Computed values

Task: estimate the MS2 result for a pyrite-type silicon diphosphide(001) slab (5.7-Å-thick slab).
Answer: ionization energy 4.76 eV

Task: estimate the DFT-PBE result for a two-dimensional structure of ordered SnS1.4Se0.6 (remark: doubtful).
Answer: ionization energy 6.34 eV

Task: estimate the DFT-PBEsol result for a zinc-blende Sn0.5Ge0.5(110) slab (slab thickness 6.5 Å, H-passivated).
Answer: ionization energy 4.59 eV

Q: What does DFT-PBE give for a (110) film of InN (about 8 Å thick, with Sc for the outermost In)?
A: The ionization energy is 3.59 eV.

Task: estimate the DFT-PBEsol result for the (110) surface plane of nantokite (copper(I) chloride) (9.4-Å-thick slab).
Answer: ionization energy 5.28 eV

Q: What does HSE06@PBE give for a two-dimensional structure of HfSn3S8 (P-3m1) (2-layer slab)?
A: The ionization energy is 7.36 eV.

Task: estimate the DFT-HSE06 result for an α-quartz silica(0001) slab (5.5-Å-thick slab).
Answer: ionization energy 9.55 eV
Experiment gives SiO2 (amorphous) an ionisation energy of 9.4 eV.

Task: estimate the PBE+D3(BJ) result for a sheet of ScAgP2S6 (P-31c) (1 layer).
Answer: ionization energy 6.08 eV

Task: estimate the PBE+D3 result for the (110) surface of antifluorite Rb2Se (Fm-3m) (11.5 Å film).
Answer: ionization energy 3.33 eV

Task: estimate the rSCAN result for the (001) surface plane of griceite (lithium fluoride) (22.0-Å-thick slab).
Answer: ionization energy 8.17 eV
As measured, LiF (Fm-3m) has an ionisation energy of 12.3 eV (approximate; called work function, vacuum level to valence band top).

Q: What does PBE0@PBE give for a tin monosulfide(010) slab (Pnma) (6.0-Å-thick slab)?
A: The ionization energy is 5.55 eV.
Experimentally, SnS (Pnma) has an ionisation energy of 4.71 eV (single crystal, 300 K, XPS).

Q: What does DFT-PBE give for a two-dimensional structure of boron nitride (P-6m2) (1 ML)?
A: The ionization energy is 5.82 eV.

Q: What does DFT-r2SCAN give for the (110) surface of chalcopyrite ZnSnAs2 (I-42d) (8.3 Å film)?
A: The ionization energy is 5.10 eV.

Q: What does DFT-r2SCAN give for a rhombohedral BiAlO3(11-20) slab (R3c) (10.7-Å-thick slab)?
A: The ionization energy is 6.07 eV.

Q: What does DFT-PBEsol give for an Y2ScInN4(11-20) slab (R3m) (8.4-Å-thick slab)?
A: The ionization energy is 3.37 eV.

Task: estimate the DFT-PBE result for a Pb3Sn2S4Se(11-20) slab (R3m) (8.5-Å-thick slab).
Answer: ionization energy 4.47 eV

Task: estimate the DFT (LDA) result for a two-dimensional structure of CdCl2-type nickel(II) chloride (3-layer slab).
Answer: ionization energy 6.35 eV

Task: estimate the revPBE+D3(BJ) result for the (110) surface of rutile GeO2 (P42/mnm) (9.4 Å film).
Answer: ionization energy 7.49 eV

Task: estimate the r2SCAN+D3(BJ) result for a two-dimensional structure of zirconium molybdate (P-3m1) (1 ML).
Answer: ionization energy 9.20 eV

Task: estimate the DFT-PBEsol result for a (110) surface slab of indium phosphide (~8 Å thick, outermost P replaced by N).
Answer: ionization energy 4.86 eV

Task: estimate the DFT-PBE result for a two-dimensional structure of ordered PtS0.25Se1.75 (remark: doubtful).
Answer: ionization energy 5.68 eV

Task: estimate the DFT-PBEsol result for the (11-20) surface of CuPt-ordered Ga2AsSb (R3m) (8.3 Å film).
Answer: ionization energy 4.76 eV

Q: What does DFT (LDA) give for a sheet of WSeTe (P-3m1) (1 layer) (remark: doubtful)?
A: The ionization energy is 5.64 eV.

Q: What does HSE06@PBE give for an Al6SbP2As3(10-10) slab (P31m) (6.0-Å-thick slab)?
A: The ionization energy is 5.75 eV.